DFT results

[r²SCAN+SOC] TiMo2AlC2 (P63/mmc), Pb substituting for Mo, 1 in 16: average DOS within approximately ±0.4 eV of the Fermi level = 0.447 states/eV per atom
[optPBE-vdW] intermetallic ScPdNi₄ (F4̄3m): average DOS within approximately ±0.4 eV of the Fermi level = 1.349 states/eV per atom
[HSE06 hybrid DFT] YFeCo3B (P6/mmm): average DOS within approximately ±0.4 eV of the Fermi level = 0.315 states/eV per atom, spin polarization P close to the Fermi level = -18.85 %, maximum local spin moment = 3.035 Bohr magnetons; vs expt.: ordered moment = 1.9 μB (for Fe, 300 K, 2c site, neutron diffraction)
[DFT (PBEsol)] A15 V₃Au, In substitutional on Au (In_{Au}), 1/8 substitution: average DOS within approximately ±0.4 eV of the Fermi level = 1.357 states/eV per atom
[r²SCAN+rVV10] tetragonal spinel cupric chromite (remark: doubtful: the cell's symmetry or starting geometry may have kept it from a lower structure): average DOS within approximately ±0.4 eV of the Fermi level = 0.474 states/eV per atom
[HSE06 hybrid DFT] hafnium nickel antimonide Hf₅NiSb₃ (P6₃/mcm), neutral N in an interstitial position (Nᵢ), periodic cell with 36 atoms: average DOS within approximately ±0.4 eV of the Fermi level = 0.433 states/eV per atom
[HSE06 hybrid DFT] intermetallic SrPtIn₄ (P2₁/m): average DOS within approximately ±0.4 eV of the Fermi level = 0.313 states/eV per atom
[DFT (PBEsol)] LaFeIn5 (P4/mmm), Mg substituting for In (12-fold site), 1 in 20 (remark: not the ground state): average DOS within approximately ±0.4 eV of the Fermi level = 0.699 states/eV per atom, spin polarization P close to the Fermi level = -44.20 %, net spin magnetisation per cell = 5.114 Bohr magnetons, maximum local spin moment = 1.669 Bohr magnetons
[DFT (PBEsol)] Cs₂WSBr₅ (I4mm), As substitutional on S (AsS), 1/4 substitution (remark: doubtful: the average over energy may be far from the value at the Fermi level itself, and can even change the other way): average DOS within approximately ±0.4 eV of the Fermi level = 0.378 states/eV per atom
[r²SCAN+SOC] intermetallic La₃YIn₄ (P4/mmm), neutral In antisite on the La site (InLa) (8-fold site), periodic cell with 32 atoms: average DOS within approximately ±0.4 eV of the Fermi level = 0.686 states/eV per atom
[HSE06 hybrid DFT] titanium vanadium nitride TiV₂N (P4/nmm), Zr substitutional on Ti (Zr_{Ti}), 1/8 substitution: average DOS within approximately ±0.4 eV of the Fermi level = 0.543 states/eV per atom
[HSE12s] intermetallic Ca₂In₈Sn (Cmmm), Ga substitutional on In (GaIn) (site 3 of 3), 1/24 substitution: average DOS within approximately ±0.4 eV of the Fermi level = 0.431 states/eV per atom
[r²SCAN+rVV10] intermetallic Ag₇Al (P1̄), neutral vacant Ag site (VAg) (site 4 of 4), periodic cell with 24 atoms: average DOS within approximately ±0.4 eV of the Fermi level = 0.270 states/eV per atom
[DFT (PBEsol)] barium iron rhodium phosphide BaFeRhP₂ (I4̄m2), neutral Rh antisite on the Fe site (RhFe), periodic cell with 25 atoms: average DOS within approximately ±0.4 eV of the Fermi level = 0.506 states/eV per atom
[HSE03] D011 nickel trialuminide, Fe substitutional on Al (FeAl) (3-fold site), with 2.08% iron: average DOS within approximately ±0.4 eV of the Fermi level = 0.259 states/eV per atom, spin polarization P close to the Fermi level = 0.56 %, net spin magnetisation per cell = 2.862 Bohr magnetons, maximum local spin moment = 2.979 Bohr magnetons
[r²SCAN+SOC] intermetallic IrRh₆Zn (P4/mmm): average DOS within approximately ±0.4 eV of the Fermi level = 1.003 states/eV per atom
[AM05] Mo₂Ru₂CN (Pm): average DOS within approximately ±0.4 eV of the Fermi level = 0.626 states/eV per atom
[r²SCAN+rVV10] intermetallic MnNiZn₆ (P4/mmm), Co substitutional on Ni (CoNi), 1/4 substitution: average DOS within approximately ±0.4 eV of the Fermi level = 0.340 states/eV per atom, spin polarization P close to the Fermi level = -14.54 %, maximum local spin moment = 3.599 Bohr magnetons
[WC] intermetallic Mn₄Pd₅Ag (P4/mmm), Fe substitutional on Mn (FeMn) (next to 1 Ag, 5 Mn and 8 Pd), with 25% iron (remark: not the ground state): average DOS within approximately ±0.4 eV of the Fermi level = 0.623 states/eV per atom, spin polarization P close to the Fermi level = -50.68 %, net spin magnetisation per cell = 16.82 Bohr magnetons, maximum local spin moment = 3.956 Bohr magnetons
[HSEsol] intermetallic Ti₂Ag (I4/mmm), Cd substitutional on Ti (CdTi), with 10% cadmium: average DOS within approximately ±0.4 eV of the Fermi level = 0.438 states/eV per atom
[SOGGA] BaCoSi (P4/nmm): average DOS within approximately ±0.4 eV of the Fermi level = 0.730 states/eV per atom, spin polarization P close to the Fermi level = -1.47 %, maximum local spin moment = 0.018 Bohr magnetons
[r2SCAN meta-GGA] intermetallic Sr₂Pt₄Ga₃Bi (C222): average DOS within approximately ±0.4 eV of the Fermi level = 0.416 states/eV per atom
[r²SCAN+SOC] intermetallic YPtZnAl₂ (I4mm), neutral Al antisite on the Pt site (AlPt), periodic cell with 25 atoms: average DOS within approximately ±0.4 eV of the Fermi level = 0.397 states/eV per atom
[HSE03] intermetallic LaZnGa₃ (I4mm), Ge substitutional on Ga (GeGa) (5-fold site), 1/15 substitution: average DOS within approximately ±0.4 eV of the Fermi level = 0.243 states/eV per atom